{"compound": "I41/amd Sn(100)/I4/mcm Ta2Ni(101) interface", "method": "r2SCAN+rVV10", "work per unit area to separate the interface into two free surfaces [J m-2]": 3.14, "shortest distance across the interface [angstrom]": 2.52, "contact potential difference (CPD) [eV]": -0.484}
{"compound": "Pm-3m NiAl(110) on Pm-3m HfIr3(100), fit 2", "method": "r2SCAN+rVV10", "work per unit area to separate the interface into two free surfaces [J m-2]": 4.79, "shortest distance across the interface [angstrom]": 2.44, "contact potential difference (CPD) [eV]": -0.249}
{"compound": "F-43m InAs(110)/Pnma CaTiO3(100) interface", "method": "r2SCAN+rVV10", "work per unit area to separate the interface into two free surfaces [J m-2]": 0.305, "shortest distance across the interface [angstrom]": 1.85, "interface dipole [eV]": 0.219}
{"compound": "P4/mmm TiAl(101)/P21/c La2Si2O7(100) interface", "method": "r2SCAN+rVV10", "remark": "this method failed a lab check: work of separation", "work per unit area to separate the interface into two free surfaces [J m-2]": 0.706}